Computed values

CsCl-type RhZn, (110) surface, t<sub>film</sub> = 10.5 Å; BLYP; E<sub>vac</sub> − E<sub>F</sub>: 4.33 eV